Simulation summary

aqueous conversion of [NbO(H2PO4)2(OH)(H2O)2] (distorted octahedral, singlet, ligand bound by 2 phosphoryl O, protonated at phosphoryl O ×4) to [NbO(H2PO4)(H3PO4)(OH)2(H2O)] (octahedral, singlet, ligand bound by 2 phosphoryl O, protonated at phosphoryl O ×5), balanced by liquid water; ligand, in any protonation state: phosphate by LC-ωPBE-D3(BJ)/SMD//B3LYP-D4 with no outer waters (remark: not checked against measurements) → standard Gibbs energy change (ΔG°, 25 °C) 4.8 kJ mol⁻¹
hafnon (hafnium silicate), F_{O}-Si_{Hf} associate, charge +2, spin 1/2, about C1 symmetry, nucleus: O with 1 Si at 1.57 Å and 1 Hf at 2.06 Å, 2.55 Å from the atom with the most spin by r2SCAN on HSE06 geometries (remark: in a test radical the isotropic part was over 25% off the all-electron value) → Fermi contact hyperfine coupling a_iso of ¹⁷O -21.6 MHz, electron–nuclear dipolar coupling constant T for ¹⁷O (A∥ = A_iso + 2T) -21.1 MHz
clean GaN(10-10) surface, reaction Mg(C5H5)2(g) → MgC5H5* + C5H5* (dissociative adsorption; MgC5H5 goes to the N atom and C5H5 to the Ga atom) at two top atoms that face each other across a trough (bare Ga and bare N), 1.32 nm² cell by HSE06-D3(BJ)//r2SCAN+rVV10 (remark: not checked against measurements) → reaction energy ΔE, separated reactants → product -2.77 eV
Mg in place of one Ni atom 5.0 Å below the Ni/Si-terminated NiSi(010) surface, axes b < a < c by r2SCAN+rVV10 on rescaled rev-vdW-DF2 geometries (remark: the same calculation in rev-vdW-DF2 missed its lab check on pure metals) → substitution energy ΔE_sub (Mg source: solid Mg, Ni sink: bulk ferromagnetic Ni) 2.71 eV
monoclinic gallium(III) oxide, Li_{Ga}-Sn_{Ga} associate, charge +1, spin 1, on the Ga site with 4 O at a mean 1.84 Å and the Ga site with 6 O at a mean 2.00 Å, about Cs symmetry, nucleus: Sn with 6 O at 2.01 to 2.12 Å, part of the defect, 4.49 Å from the atom with the most spin by HSE06 (remark: the isotropic part lacks core polarization) → smallest-magnitude principal value of the ¹¹⁹Sn hyperfine tensor 3.71 MHz, principal ¹¹⁹Sn hyperfine coupling constant of intermediate magnitude 4.20 MHz, principal ¹¹⁹Sn hyperfine coupling constant of largest magnitude 4.28 MHz
non-crystalline Ga-Zn oxide of metal composition Ga:Zn = 2:1, O atom (neighbours Ga at 1.88 Å (which has 4 O), Zn at 2.01 Å (4 O), Zn at 2.03 Å (4 O), Zn at 2.03 Å (4 O)), defect-free, quenched sample 4 by LAK ΔSCF on r2SCAN geometries (remark: not checked against measurements; a learned potential made the glass) → O 1s XPS binding energy shift vs. the mean over O atoms in the defect-free film 0.23 eV
substitutional Sn on an Zn site near the amorphous Al2O3/amorphous InGaZn4O7 interface, 0.3 Å into the amorphous Al2O3 from interface 2, at a site bonded to 3 O by HSE06 (remark: one site in one model) → total spin magnetic moment (q = 0) 0.00 Bohr magnetons, shortest bond length of the Sn atom, to O, charge state 0 2.200 Å, q_IAO(Sn), charge state 0 1.08 e
SiH2Cl/Si-terminated TaSi2(10-12) with an Br precoverage of 7.9 nm⁻², 1.53 nm² cell by rev-vdW-DF2 (remark: the surface itself rearranges; the layer rearranges into a higher form than its reference, and a lower one may exist; an adsorbed state may be short-lived; the layer has a lower arrangement that the search missed; may include a further rebuilding of the surface) → net charge of the adsorbed species by Bader analysis 0.05 e, work-function difference between the surface with and without the adsorbate -0.05 eV, highest unscaled harmonic adsorbate frequency ω_max 2204 cm-1
HZO (space group Cmmm), Se_{O}, on the 4j site with 2 Hf + 1 Zr neighbours at a mean 2.10 Å, with the pure elements as reservoirs by r2SCAN with HSE06 band edges (remark: not checked against measurements) → formation energy (EF = Eg/2) 6.02 eV, preferred defect charge q with the electron chemical potential at mid-gap 0.00 e
AlSb (space group F-43m), Li on Al's site by r2SCAN+rVV10 with HSE06 band edges + a polaron self-interaction correction (remark: spin-orbit coupling matters here, and is left out; may be too deep) → double acceptor level (-/2-) above Ev 0.62 eV, double acceptor level (-/2-) below Ec 1.13 eV
hydroxylated (101) surface of α-cristobalite SiO2, 4.9 OH nm⁻², all single silanols, reaction O-Cu(hfac)* + H2O → O-Cu(OH)* + Hhfac (co-reactant's ligand exchange; following O-H* + Cu(hfac)2 → O-Cu(hfac)* + Hhfac; the grafted Cu is bonded to one O of the surface), 1.63 nm² cell by rev-vdW-DF2//r2SCAN+rVV10 (remark: r2SCAN+rVV10 missed its lab check on barriers; a higher saddle may lie on the way) → activation energy from the adsorbed state 1.29 eV, ETS relative to separated reactants 0.48 eV, backward barrier from the adsorbed products 0.04 eV, overall reaction barrier, maximum energy rise from any state to a subsequent state, including product desorption 1.63 eV
H* release from Mo((CH3)3CN)2(N(CH3)2)2* to form Mo((CH3)3CN)2(CH3NCH2)(N(CH3)2)* on Mo(110) bearing a coadsorbed Al layer of 14.3 atoms per nm², 1.75 nm² cell by harmonic transition-state theory on RPBE//rev-vdW-DF2 (remark: may be too fast, as any rise to the separated fragments isn't counted) → log10 of the probability of reaction per surface impingement from the gas at 300 °C -30.2
ZrSi2 (space group Cmcm), interstitial C next to a vacancy of Zr by LAK + defect scattering theory (remark: not checked against measurements) → Tr(Δρ0)/(3c) (c → 0) 83.9 μΩ cm per at.%
cubic SrTiO3 (Pm-3m) with a 4.17% F fraction on the O sublattice (2.1×10²¹ cm⁻³), periodic array of neutral dopants, at the undoped r2SCAN lattice, site symmetry 4/mmm by r2SCAN (remark: not checked against measurements; forms that distort the whole host were lower) → average F nearest-neighbor distance 2.052 Å, distance of F from the ideal lattice position 0.00 Å, mean nearest-neighbour distance at the substitution site in the pristine host 1.953 Å
monoclinic hafnia, Nb_{Hf}-Y_{Hf} associate, in its lowest form at each charge by HSE06 (remark: the supercell may bias an open shell's anisotropy; not checked against measurements) → (+1/0) charge transition level above the VBM at -1.5% hydrostatic volume change 0.301 eV, (+1/0) charge transition level above the VBM at +1.5% hydrostatic volume change 0.309 eV, defect level E(+1/0) − Ev, (001) biaxial strain of -2% 0.319 eV, defect level E(+1/0) − Ev, (001) biaxial strain of +2% 0.330 eV, ε(+1/0) − E_VBM under [100] uniaxial stress at -1% strain 0.306 eV, ε(+1/0) − E_VBM under [100] uniaxial stress at +1% strain 0.290 eV
bare Si(001) slab with the (2×1) reconstruction, band of the bend of CH bonded to three Si (mixed with the scissor of AsH2 bonded to Si; 3 modes per cell) at the reacting site after the step AsH3(g) → AsH2* + H* (at the two atoms of one dimer (bare Si and bare C)), 2.4 nm² cell by r2SCAN+rVV10 (remark: the product may have lower forms) → harmonic freq. (intensity-weighted avg.) 959 cm-1, vibrational wavenumber in the harmonic approximation with hydrogen exchanged for deuterium 718 cm-1
gaseous Si(OH)3, name: trihydroxosilicon by binary-encounter-Bethe (BEB) theory on G0W0 levels//ωB97X-D3(BJ) (remark: not checked against measurements) → Maxwell-averaged electron ionisation rate coefficient ⟨σv⟩ at Te = 2 eV 2.2e-16 m³/s, Maxwell-averaged electron ionisation rate coefficient ⟨σv⟩ at Te = 3 eV 1.6e-15 m³/s, Maxwell-averaged electron ionisation rate coefficient ⟨σv⟩ at Te = 5 eV 1e-14 m³/s, Maxwell-averaged electron ionisation rate coefficient ⟨σv⟩ at Te = 10 eV 5.5e-14 m³/s
MgZnSe2 (space group P-4m2), Ti_{i}, an ordered alloy by r2SCAN+rVV10 with HSE06 band edges (remark: a lower state may be missing; a charge may not be stable; a further charge may be stable) → maximum stable charge state 4 e
aqueous-phase reaction between H2O2 and Zn(OH)(SeH)(H2O)2 forming H2O and Zn(OH)(OSeH)(H2O)2, undissociated molecules at 1 mol/L in pure water, no explicit solvent by DLPNO-CCSD(T)/CBS//B3LYP-D4 plus ωB97M-V/SMD solvation (remark: checked against only a few measurements) → G(products) − G(reactants) at 25 °C -161.6 kJ mol⁻¹
aqueous cleavage of the Si-C bond of Si(OH)F2-CH2SiH3 (a cluster model of SiC or SiCO) by F⁻ with NH4⁺, 3 further explicit waters, etchant at 1 mol/L, its parts already together, associative path by PBE0-D3(BJ)/SMD//B3LYP-D4 (remark: this method missed its lab check; B3LYP-D4 and ωB97M-V disagree, so the saddle may be misplaced) → maximum Gibbs energy rise from the reactants or any minimum to a later transition state at 25 °C 137.3 kJ mol⁻¹, log10 of the per-bond transition state theory rate in s⁻¹ at 25 °C with 1 M preformed etchant complex -11.3
one oxygen atom introduced into the amorphous Ru50Zr50 structure, in one cell, at the highest saddle of the easiest endless path, with nearby atoms Zr 2.04, Zr 2.04, Ru 2.06 Å away, without zero-point energy by r2SCAN (remark: not checked against measurements; a most stable site has a host atom moved to another place, and a lower one may have been missed; for H in metallic glasses such barriers are mostly above the measured ones; a learned potential made the glass) → activation barrier for diffusion 2.48 eV
Co (space group P63/mmc), step along [-12-10] on the (10-10) surface, unreconstructed, terrace ending in a close pair of planes, one layer high, from the vicinal (20-21) surface with terraces 7.9 Å wide, second lowest-energy edge termination in PBEsol, whose least coordinated atom is Co with 6 neighbours, mean over the Co atoms with 10 neighbours within 2.92 Å by PBEsol → outward displacement from the bulk position normal to the vicinal surface 0.02 Å, mean bond strain with respect to the bulk crystal -0.4 %, mean energy of the filled d states (EF set to zero) -2.16 eV, on-site magnetic moment m 1.67 Bohr magnetons
low-density a-InGaZnO4 model with ρ = 5.53 g·cm⁻³, O atom (neighbours Zn at 1.95 Å (which has 4 O), In at 2.17 Å (3 O), In at 2.19 Å (5 O), In at 2.25 Å (5 O); 2.82 Å from the defect) at an O vacancy holding one H (charge 0; as H on metal; the missing O was bonded to 4 In; nearest metals In at 2.2 Å, In at 2.3 Å, In at 2.6 Å, In at 2.7 Å and Ga at 3.6 Å) by LAK on r2SCAN geometries (remark: a learned potential made the glass; this form is never the stable one in HSE06) → s-projected atomic spin population (PAW sphere) 0.010 electrons, p-orbital spin population in the atom's PAW sphere 0.094 electrons
RhCl3 adsorbed on Si-terminated MnP-type RhSi(011) (axes b < a < c) precovered with 7.6 CH3 per nm², 1.58 nm² cell by optB88-vdW//rev-vdW-DF2 (remark: the same calculation in rev-vdW-DF2 missed its lab check on clean surfaces; the layer rearranges into a higher form than its reference, and a lower one may exist; an adsorbed state may be short-lived; it may split as it lands; the search may have missed a lower arrangement of the layer) → weakening of adsorption relative to the clean surface (positive if weaker) 2.47 eV
non-crystalline In-Zn oxide of metal composition In:Zn = 2:1, O atom (bonded to 3 In and 1 Zn; 3.05 Å from the defect) at an O vacancy holding one H (charge -1; as H on metal; the missing O was bonded to 3 In; nearest metals In at 1.7 Å, In at 1.9 Å, In at 2.2 Å, In at 3.3 Å and In at 3.7 Å) by r2SCAN (remark: such values missed their lab check; a learned potential made the glass; it may ionize in a larger cell; metals trap two of the electrons, and in HSE06 such forms are almost never as stable as charge +1; the sign means little, as η is near 1) → ¹⁷O quadrupole coupling constant (C_Q) 0.99 MHz, electric-field-gradient (EFG) asymmetry η 0.90
bare TiSi2 (001) substrate (C54 phase), C atom (in C3CoO3; bonded to O and Co, and to Si and Ti of the surface) of reacted Co(CO)3(NO) (split into C3CoO3 (on Si and Ti), N (on Si and Ti) and O (on Si and Ti)), coverage 0.64 per nm² by PBEsol ΔSCF on r2SCAN+rVV10 geometries (remark: not checked against measurements; the thin slab distorts; the surface is metastable, as it has a lower form; other products may be lower) → C 1s BE shift (adsorbate-free surface WF added, ref. C bound to O and Co in Co(CO)3(NO) gas) -4.38 eV
oxygen vacancy near the a-La2O3/a-SiO2 interface, 5.9 Å into the amorphous SiO2 from interface 1, total charge 0, reaction: Si-Si + HF → Si-F + H-Si by RPBE + transition-state theory with a kT/h prefactor (remark: one path at one site in one model; an end point may not be fully relaxed; not checked against measurements) → order of magnitude, log10(k/s⁻¹), of the forward rate with zero-point vibrational energy correction at 125 °C 2.6, order of magnitude, log10(k/s⁻¹), of the forward rate with zero-point vibrational energy correction at 400 °C 7.1, log10(k_rev/s⁻¹) with zero-point energy correction at 125 °C -17.8, log10(k_rev/s⁻¹) with zero-point energy correction at 400 °C -5.0
the gas-phase ion-pair formation e⁻ + Nb(NtBu)Br → Nb(NtBu)⁺ + Br⁻ + e⁻ by CCSD(T)//ωB97X-D3(BJ) (remark: not checked against measurements; some of this molecule's thresholds have a large triples correction) → thermodynamic energy threshold E_thr at 0 K 7.34 eV
reaction HCOOH* → HCO* + OH* on Rh(211) precovered with 1.7 (Cp) per nm², 1.78 nm² cell by rev-vdW-DF2 (remark: this method missed its lab check on clean surfaces' barriers; the search may have missed a lower arrangement of the layer; the clean surface's cell may differ in width) → coverage-induced shift of the transition-state energy from its clean-surface value, both relative to the gas phase -0.01 eV
polar Pca2₁ phase of Hf0.5Zr0.5O2 with 6.25 cat.% Ba and 12.5 cat.% Nb, stress-free, one quasi-random Hf13Zr13Nb4Ba2O64 cell, uniform polarization reversal with oxygen crossing the cation planes, through Pbcm by LDA (remark: not checked against measurements) → energy barrier to polarisation reversal, ΔEb 82.0 meV per formula unit, end-point energy difference of the switching path (final minus initial) at fixed dopant arrangement 2.2 meV per formula unit, ferroelectric polarization Ps along c, half of the total reversal 2P_s 61.9 μC/cm²
SiO2/GaN system (polar GaN orientations), N vacancy (charge 0; spin moment 1 μB; 1.3 Å into the GaN from the interface at the Ga face (0001) of GaN; nearest its centre are O at 0.2 Å, Ga at 2.0 Å and Ga at 2.0 Å) in a stack by PBEsol on HSE06 geometries (remark: atoms' shifts narrowly missed their lab check; one small model of the interface; atoms move off their sites) → defect-induced initial-state N 1s binding-energy shift for one atom 3.1 Å from the defect center (lower-valued of 2 site types at that distance) -0.16 eV, change in N 1s binding energy on introducing the defect (initial-state model, single atom, higher in value of 2 kinds of site 3.1 Å from the defect centre) 0.17 eV, average initial-state N 1s BE shift due to the defect for the 3 atoms in the lower-valued of 2 groups 3.2 Å from its center 0.10 eV, defect-induced initial-state N 1s binding-energy shift averaged over 2 atoms 3.2 Å from the defect center (higher-valued of 2 site types at that distance) 0.15 eV, defect-induced initial-state O 1s CLS of a single atom at 3.2 Å from the centre of the defect 0.18 eV, defect-induced initial-state N 1s binding-energy shift for one atom 3.3 Å from the defect center (lower-valued of 2 site types at that distance) -0.25 eV
rutile tin dioxide (space group P42/mnm), Ta_{Sn}-Zn_{Sn} associate, in its lowest form at each charge by HSE06 (remark: not checked against measurements) → V_rel (q = -1, EF = VBM) -0.1 Å3, relaxation volume for q = -1, EF at the CBM -9.0 Å3, linear strain dependence of the formation energy under in-plane biaxial tension on (001), defect charge -1, Fermi level pinned at the valence band edge -21 meV/%, formation energy change per unit tensile strain under [100] uniaxial stress, q = -1, EF at the valence band maximum -4 meV/%